Cd4KSb3 (R-3m, No. 166) by r2SCAN+rVV10 -> permittivity at 633 nm (ε1) 15, permittivity at 633 nm (ε2) 7.4
La6CBi2N (Fm-3m) by r2SCAN+rVV10 -> permittivity at 633 nm (ε1) 0.28, permittivity at 633 nm (ε2) 7.0
Y3Ni3Ir (Cmcm) by r2SCAN meta-GGA -> permittivity at 633 nm (ε1) -1.3, permittivity at 633 nm (ε2) 22
GeNb2Pd8 (Immm, No. 71) by r2SCAN meta-GGA -> permittivity at 633 nm (ε1) 11, permittivity at 633 nm (ε2) 34
RhTe (P21/c, No. 14) by r2SCAN meta-GGA -> permittivity at 633 nm (ε1) 1.2, permittivity at 633 nm (ε2) 23
Al2CaY2 (P4/mbm, No. 127) by r2SCAN meta-GGA -> permittivity at 633 nm (ε1) -7.0, permittivity at 633 nm (ε2) 13
AlAuEr (Pnma, No. 62) by r2SCAN meta-GGA -> permittivity at 633 nm (ε1) -2.6, permittivity at 633 nm (ε2) 19
Co4Pd3 (I4/mmm) by r2SCAN meta-GGA -> permittivity at 633 nm (ε1) -20, permittivity at 633 nm (ε2) 21
HfNiCu (Cmcm) by r2SCAN meta-GGA -> permittivity at 633 nm (ε1) -1.5, permittivity at 633 nm (ε2) 16
CoBiSb (Pmn21) by r2SCAN meta-GGA -> permittivity at 633 nm (ε1) 15, permittivity at 633 nm (ε2) 30
MgSc3S4 (I4/mmm) by r2SCAN meta-GGA -> permittivity at 633 nm (ε1) -4.1, permittivity at 633 nm (ε2) 2.4
CoIn2 (P4/mmm, No. 123) by r2SCAN meta-GGA -> permittivity at 633 nm (ε1) 2.7, permittivity at 633 nm (ε2) 22